DFT results

Crystal & Case & Functional & Remark & Energy of the heaped or upright form less the flat-lying form [eV] \\
\hline
Nb_5 cluster on 1L-WSe2 & unreacted with the surface & rev-vdW-DF2 & the same calculation in r2SCAN+rVV10 missed its lab check & -1.56 \\
Sb2 cluster adsorbed on Si(111) with 1 ML H (H to top Si atom ratio of 1:1) & unreacted with the surface & HSE06+D3(BJ)//r2SCAN+rVV10 & the same calculation in r2SCAN+rVV10 missed its lab check; rests on an intact structure that is metastable against reacting with the surface & 0.07 \\
a 2-atom Au cluster on Cu(111) & unreacted with the surface & DFT (PBEsol) & the same calculation in r2SCAN+rVV10 missed its lab check & 1.55 \\
Au_4/TiC(100) (clean surface) & unreacted with the surface & r2SCAN+rVV10 & this method missed its lab check & -0.55 \\
4-atom Ir nanocluster on the clean (10-10) face of wurtzite-type ZnO & unreacted with the surface & HSE06+D3(BJ)//r2SCAN+rVV10 & the same calculation in r2SCAN+rVV10 missed its lab check; rests on an intact structure that is metastable against reacting with the surface; the flat form isn't level & 0.18 \\
Ag_5/MgO(100) (clean surface) & unreacted with the surface & r2SCAN+rVV10 & this method missed its lab check & 0.10 \\
Al5 cluster on Co(0001) & unreacted with the surface & r2SCAN+rVV10 & this method missed its lab check; a larger cell may hold a lower, longer shape; the program warned about an electronic state & 0.76 \\
clean Ti-terminated TiN(111) surface with an adsorbed Mn_6 cluster & unreacted with the surface & DFT (PBEsol) & the same calculation in r2SCAN+rVV10 missed its lab check; a larger cell may hold a lower, longer shape; the slab's magnetism may be an artefact & 1.12 \\
Mo_6/RuAl(110) (clean surface) & unreacted with the surface & r2SCAN+rVV10 & this method missed its lab check; the slab's magnetism may be an artefact & 0.76 \\
supported Ir_6 cluster on bare α-Al2O3(0001) & unreacted with the surface & rev-vdW-DF2 & the same calculation in r2SCAN+rVV10 missed its lab check; the flat form isn't level & -0.13 \\
Co6 cluster on Al(111) & unreacted with the surface & r2SCAN+rVV10 & this method missed its lab check; a larger cell may hold a lower, longer shape; rests on an intact structure that is metastable against reacting with the surface & 0.48 \\
supported Ru_2 cluster on bare α-MoO3(010) & unreacted with the surface & HSE06+D3(BJ)//r2SCAN+rVV10 & the same calculation in r2SCAN+rVV10 missed its lab check; may include a change of the surface itself; an atom lies within the surface; the program warned about an electronic state & 0.06 \\